Calculated properties

| formula | space group | case | theory | remark | result |
|---|---|---|---|---|---|
| vapor-phase protolysis Rh(hfac)(CO)<sub>2</sub> + HCl -> RhCl(CO)<sub>2</sub> + Hhfac | - | Hhfac: hexafluoroacetylacetone (enol), hfac: hexafluoroacetylacetonate | ωB97X-D3(BJ) | - | Rh-O distance (reacting bond in the first reactant) 2.05 Å; Rh-O Mayer bond order (reacting bond in the first reactant) 0.74; Hirshfeld charge on the Rh in the first reactant 0.25 e; H-Cl distance (reacting bond in the second reactant) 1.28 Å; H-Cl Mayer bond order (reacting bond in the second reactant) 0.99 |
| 4H-SiC | - | point defect Ir<sub>i</sub>, 4H polytype, charge 0, spin 1/2, about C1 symmetry, nucleus: C with 4 Si at 1.82 to 1.90 Å, 2.84 Å from the atom with the most spin | HSE06 | - | isotropic ¹³C hyperfine coupling a 18.9 MHz; axial ¹³C hyperfine coupling b (A∥ = a + 2b) 2.95 MHz; net spin on the atom (in its Voronoi cell) 0.027 electrons; net s spin on the atom (in its PAW sphere) 0.003 electrons; net p spin on the atom (in its PAW sphere) 0.014 electrons |
| alpha-Al<sub>2</sub>O<sub>3</sub> | R-3c, rhombohedral | point defect Ru<sub>i</sub>, charge +1, spin 1/2, about Ci symmetry, nucleus: Ru with 6 O at 2.08 to 2.23 Å and 2 Al at 2.23 to 2.24 Å, part of the defect and with the most spin | PBEsol on HSE06 geometries | transition-metal guests' couplings missed their lab check; the orbital term is left out, and may be large | isotropic ¹⁰¹Ru hyperfine coupling a 6.64 MHz; axial ¹⁰¹Ru hyperfine coupling b (A∥ = a + 2b) -34.3 MHz |
| clean Ge(100)-p(2×2) surface with asymmetric dimers | - | O atom (in OH; bonded to H, and to Ge of the surface) of the adsorbed product of the step H2O → OH* + H* (H2O dissociates at a bond to H), 0.78 nm⁻² coverage | HSE06 ΔSCF on r2SCAN+rVV10 geometries | not checked against measurements; the product may have lower forms | core-level O 1s binding-energy shift (relative to O bonded to 2 H in gaseous H2O) -3.90 eV |
| HfO2 | Pca21 | C on O's site next to La on Hf's site, in its lowest form at each charge | r²SCAN | not checked against measurements | lowest principal value of the elastic dipole (positive if it expands the crystal) (charge +1, Fermi level at the valence band top) 11.9 eV; middle principal value of the elastic dipole (positive if it expands the crystal) (charge +1, Fermi level at the valence band top) 19.1 eV; highest principal value of the elastic dipole (positive if it expands the crystal) (charge +1, Fermi level at the valence band top) 37.4 eV |
| CH<sub>3</sub>OH* dissociation to CH<sub>3</sub>* + OH* on Ru(10-15) with 0.6 p-cymene/nm² preadsorbed | - | 1.69 nm² cell, cymene: p-cymene | r2SCAN+rVV10//rev-vdW-DF2 | not checked against measurements; the search may have missed a lower arrangement of the layer | reaction energy (each species adsorbed separately) -1.53 eV |
| Pca2_1 Hf<sub>0.5</sub>Zr<sub>0.5</sub>O<sub>2</sub> (001) slab in vacuum (6 cation layers) | - | polar axis ∥ c, Hf–Zr alternating planes, 1×2 cell, 2(OH⁻ on +P face + H⁺ on −P face), 2 Ga on Hf and 1 V_O per 53 Å² cell, dopants at the +P surface, in its outermost cation layer | PBEsol on r2SCAN+rVV10 geometries | the same calculation in r2SCAN+rVV10 missed its lab check; the doped film is only metastable with the dopants in the middle; includes a lasting rearrangement of the host with the dopants in the middle; includes a rearrangement of a face with the dopants in the middle | segregation energy from the film's middle (negative if favorable) -0.528 eV per Ga |
| the aqueous cleavage of the Si-Ge bond of Si(GeH3)(OH)2-GeH3 (a cluster model of SiGe) by water | - | 6 further explicit waters, in pure water, associative path | r2SCAN-D4/SMD//B3LYP-D4 | this method missed its lab check; ωB97M-V's barriers for Ge and SiGe are far above those from measured etch rates | Gibbs energy barrier at 25 °C (largest rise from the reactants or any minimum reached first) 57.0 kJ/mol; log10 of the Eyring rate per bond in s⁻¹ (25 °C, in pure water) 2.8 |
| Ga–N bond cleavage in GaF<sub>2</sub>(H<sub>2</sub>O)-NHGa(OH)<sub>2</sub>(H<sub>2</sub>O) (a cluster model of GaN) by OH⁻ in aqueous solution | - | with 3 extra water molecules treated explicitly, 1 mol L⁻¹ etchant, via hydrolysis | ωB97M-V/C-PCM//B3LYP-D4 | this method missed its lab check; the metal has fewer neighbors than in many solids, so may react far more easily than its film; the metal may hold too few waters; ωB97M-V's barriers on metals are below measured ones; forms with a further bridge, which can be much lower, were left out | Gibbs energy barrier at 25 °C (largest rise from the reactants or any minimum reached first) 44.5 kJ/mol; log10 of the Eyring rate per bond in s⁻¹ (25 °C, 1 mol/L of etchant) 5.0 |
| two WSSe layers sliding from AbA BcB to AbA CaC stacking, the top one S-W-Se and the bottom one Se-W-S from below | - | +2% equibiaxial strain, bottom-up stacking notation, uppercase anions | rev-vdW-DF2 | not checked against measurements; sensitive to the choice of valence shells | interlayer binding energy 22.13 meV/Å²; sliding barrier 17.96 meV per unit cell; sliding barrier per area 1.906 meV/Å²; peak interlayer shear stress 507 MPa |
| reaction MoH2Cp2* → MoHCp2* + H* on Si-terminated tetragonal MoSi2(112) precovered with 7.3 H per nm² | - | simulation cell of 1.65 nm² in the surface plane | RPBE//rev-vdW-DF2 | the surface itself rearranges | activation barrier from the adsorbed reactant 0.71 eV |
| formation of [Sb(H<sub>3</sub>SiO<sub>4</sub>)<sub>2</sub>(OH)(H<sub>2</sub>O)] from [Sb(H<sub>3</sub>SiO<sub>4</sub>)(OH)<sub>2</sub>] and H<sub>4</sub>SiO<sub>4</sub> in aqueous solution | - | ligand, in any protonation state: silicate | ωB97M-V/SMD//B3LYP-D4 with 12 explicit outer waters plus a DLPNO-CCSD(T) correction found without them | not checked against measurements, and ωB97M-V/SMD's mean absolute error on binding constants is 2.5 log units | log10 of the equilibrium constant at 25 °C -0.4 |
| cubic RuSi | Pm-3m, cubic | Mo solute, chemical potentials bounded by the elemental phases or spontaneous vacancy formation, competing compounds not considered | RPBE on r2SCAN geometries | not checked against measurements; this route is in doubt | equilibrium activation energy of diffusion as an interstitial, from its most stable site (Ru-rich) 8.31 eV; equilibrium activation energy of diffusion as an interstitial, from its most stable site (Si-rich) 8.78 eV |
| an extra Cl atom in amorphous Ta4N5 | - | in one cell, at the most stable site, with nearby atoms Ta 2.48, Ta 2.54, Ta 2.59, Ta 2.64, Ta 2.67, N 2.76, N 2.81 Å away, without zero-point energy | RPBE on rescaled r2SCAN geometries | not checked against measurements; a most stable site has a host atom moved to another place, and a lower one may have been missed; a learned potential made the glass | solution energy at the most stable site (per atom, from Cl2 gas) -0.11 eV |
| gaseous Ru(allyl)(CO) | - | name: (allyl)(carbonyl)ruthenium | binary-encounter-Bethe (BEB) theory on Hartree-Fock orbitals with an ωB97M-V threshold | not checked against measurements | total electron-impact ionization cross section at 8 eV 0.0364 Å² |
| a-In–Ga–Zn–O with cation ratio In:Ga:Zn = 1:2:1 | - | O atom (bonded to 1 In, 1 Ga and 2 Zn at 1.96 to 2.20 Å), no defects, quench #8 | HSE06 on r2SCAN geometries | such values missed their lab check; a learned potential made the glass; the sign means little, as η is near 1 | quadrupole coupling C_Q of ¹⁷O 2.47 MHz |
| cubic Sc<sub>2</sub>O<sub>3</sub> | - | Zr<sub>Sc</sub>–Zr<sub>Sc</sub> center, ground-state structure at each charge state q | HSE06 | the pair may not be bound; not checked against measurements | relaxation volume (charge +2, Fermi level at the valence band top) 4.1 Å³; relaxation volume (charge +2, Fermi level at the conduction band bottom) 6.8 Å³; slope of the formation energy with tensile biaxial strain in the (001) plane (charge +2, Fermi level at the valence band top, minimum over orientations) -56 meV/%; slope of the formation energy with tensile biaxial strain in the (001) plane (charge +2, Fermi level at the valence band top, maximum over orientations) -50 meV/%; slope of the formation energy with tensile strain under uniaxial stress along [110] (charge +2, Fermi level at the valence band top, minimum over orientations) -22 meV/%; slope of the formation energy with tensile strain under uniaxial stress along [110] (charge +2, Fermi level at the valence band top, maximum over orientations) -18 meV/% |
| AbC BaC-stacked SnSSe on PtSe<sub>2</sub>, with SnSSe ordered S-Sn-Se from the bottom | - | stacking listed bottom to top, anions in uppercase, layers strained to a common in-plane lattice constant | optB86b-vdW | not checked against measurements | calculated band gap 0.3 eV |
| product complex of the gas-phase ligand exchange Co(acac)2 + SiH(CH3)3 → CoH(acac) + Si(CH3)3(OC(CH3)(CHC(CH3)(O))) | - | quartet; acac: acetylacetonate | ωB97X-D3(BJ) | - | entropy at 298 K and 1 bar relative to the separated reactants -156.3 J/(mol K); total Hirshfeld charge on the first reactant's atoms 0.01 e; net spin population on the first reactant's atoms 2.92 |
| single Br_N substitution 2.4 Å below the N-terminated (10-11) surface of ε-TaN | - | - | rev-vdW-DF2 | this method missed its lab check on pure metals; metastable, as the impurity lies over 1 eV lower away from the site | substitution energy (Br taken from gaseous HBr minus ½ H2, N returned to gaseous NH3 minus 3/2 H2) 7.20 eV; segregation energy (from the like site 4.8 Å deep, negative if this site is favored) -0.36 eV |
| wurtzite AlN | P6<sub>3</sub>mc, hexagonal | Y<sub>Al</sub>–V<sub>Al</sub> center, charge 0, spin 3/2, about Cs symmetry, nucleus: Y with 5 N at 2.15 to 2.61 Å, part of the defect, 4.28 Å from the atom with the most spin | HSE06 | the isotropic part lacks core polarization | isotropic ⁸⁹Y hyperfine coupling a 1.94 MHz; axial ⁸⁹Y hyperfine coupling b (A∥ = a + 2b) -0.58 MHz |
| HfF<sub>4</sub>(-111) facet | - | reaction Hf(C2H5)2* + 2 F* → Hf vacancy + HfF2(C2H5)2(g) at a top Hf atom (originally bonded to 6 F), lateral cell area of 1.78 nm² | ωB97M-V//r2SCAN+rVV10 | not checked against measurements | desorption energy of the etch product 3.04 eV |
| NH<sub>2</sub>/NH-terminated β-Si<sub>3</sub>N<sub>4</sub>(0001) (6.0 and 6.0 nm⁻², respectively) | - | reaction N-SiBr3* + NH3 → N-SiBr2(NH2)* + HBr (co-reactant's ligand exchange; following N-H* + SiBr4 → N-SiBr3* + HBr; the grafted Si is bonded to one NH of the surface), periodic cell with a 1.50 nm² cross section | r2SCAN+rVV10 | - | zero-point correction to the activation barrier (from the adsorbed state) -0.09 eV; zero-point correction to the transition-state energy (relative to the separated reactants) 0.09 eV; zero-point correction to the adsorption energy before reaction 0.18 eV; zero-point correction to the reaction energy (from the separated reactants to the separated products) -0.07 eV |
| the reaction Zr(CH3NCH2)(N(CH3)2)3* → Zr(N(CH3)2)3* + CH3NCH2* on Al-terminated D023-ZrAl3(110) | - | - | rev-vdW-DF2 | this method puts whole depositions too far uphill | reaction energy (each species adsorbed separately) 0.10 eV |
| α-quartz SiO2 | P3221 | P on Si's site next to S on O's site, charge 0, spin 1/2, about C1 symmetry, nucleus: O with 1 P at 1.59 Å and 1 Si at 1.64 Å, 1.59 Å from the atom with the most spin | PBEsol on HSE06 geometries | this charge is never the stable one | isotropic ¹⁷O hyperfine coupling a -14.0 MHz; axial ¹⁷O hyperfine coupling b (A∥ = a + 2b) -2.88 MHz; quadrupole coupling eQVzz/h of ¹⁷O -7.01 MHz; net spin on the atom (in its Voronoi cell) 0.017 electrons |
| H<sub>2</sub>* → 2 H* on Al-terminated RuAl(100) with 22.3 O atoms per nm² preadsorbed | - | simulation cell of 1.07 nm² in the surface plane | rev-vdW-DF2 | not checked against measurements; the surface itself rearranges; may include a further rebuilding of the surface | reaction energy (each species adsorbed separately) 0.02 eV |
| amorphous In-Ga oxide (In:Ga = 1:2) | - | In atom (neighbours O at 2.09, 2.10, 2.15, 2.16, 2.26 and 2.39 Å; nearest metal In at 3.06 Å; 4.87 Å from the defect) at an O vacancy with one H 2.4 Å away (charge 0; as H on metal; the missing O was bonded to 2 In and 1 Ga; the metals nearest to the vacant site are Ga at 1.7 Å, In at 2.0 Å, In at 2.6 Å, In at 3.1 Å and Ga at 3.5 Å) | LAK on r2SCAN geometries | not checked against measurements; a learned potential made the glass; the isotropic part lacks core polarization; this form is never the stable one in HSE06 | isotropic ¹¹⁵In hyperfine coupling 119 MHz; principal ¹¹⁵In hyperfine value (smallest in size) 116 MHz; principal ¹¹⁵In hyperfine value (middle in size) 116 MHz; principal ¹¹⁵In hyperfine value (largest in size) 124 MHz |
| amorphous ternary oxide containing indium and gallium in a mole ratio of 2 to 1 | - | O atom (neighbours Ga at 1.91 Å (which has 5 O), In at 2.04 Å (5 O), In at 2.07 Å (5 O); 3.92 Å from the defect) at an O vacancy (charge +2; the missing O was bonded to 3 In and 1 Ga; nearest metals Ga at 1.8 Å, In at 2.1 Å, In at 2.1 Å, In at 2.6 Å and Ga at 3.8 Å) | HSE06 ΔSCF on r2SCAN geometries | not checked against measurements; a learned potential made the glass; includes a lasting rearrangement of the glass; without the cell's charged background, about 0.2 eV higher per unit of positive charge | core-level O 1s binding-energy shift (relative to its element's mean in the defect-free film) -0.08 eV |
| the reaction Sc(CH3)Cp2* → ScCp2* + CH3* on Al/Sc-terminated Al3Sc(111) | - | - | harmonic transition-state theory on RPBE//rev-vdW-DF2 | - | log10 of the backward rate constant in s⁻¹ (300 °C, per site at unit coverages) 8.5 |
| a bilayer of boron phosphide on MoSSe (S-Mo-Se from the bottom) in AbA Cb stacking | - | sites lettered from the bottom, anions in capitals, strained to a common lattice | r2SCAN+rVV10 | not checked against measurements | energy relative to AbA Ba stacking -21.36 meV per unit cell; interlayer spacing between the facing atomic planes 3.477 Å; electrostatic potential step (vacuum above minus below) 914.4 mV; interlayer shear mode of rigid layers 26.4 cm-1; interlayer breathing mode of rigid layers 54.6 cm-1; electron transfer from the lower layer to the upper -7.02 ×10¹² cm⁻² |
| H_i point defect near the interface of a-La<sub>2</sub>O<sub>3</sub> on a-SiO<sub>2</sub> | - | inside the amorphous La<sub>2</sub>O<sub>3</sub> film, 5.5 Å off interface 1, +2 state bonded to 1 lanthanum and 1 oxygen, -1 state bonded to 4 lanthanum | HISS | one site in one model; shallow levels aren't counted; includes a wider rearrangement of the stack; its depth differs with its charge | stable charge with the Fermi level at the VBM of amorphous La2O3 2 e; stable charge with the Fermi level at the CBM of amorphous La2O3 -1 e |
| bare monoclinic ZrO<sub>2</sub>(-111) substrate | - | ordered monolayer of the phosphonic acid C12H11O3P (R-PO(OH)2 → RPO3H* + H*, R = biphenyl-4-yl, H* on a surface anion), grafting density 2.25 molecules/nm², 1 per simulation cell | BEEF-vdW on rev-vdW-DF2 geometries | not checked against measurements; protons moved, so the layer isn't quite the equation's product | reaction energy per molecule (from the uncoated surface and the gas, negative if favourable) -3.05 eV |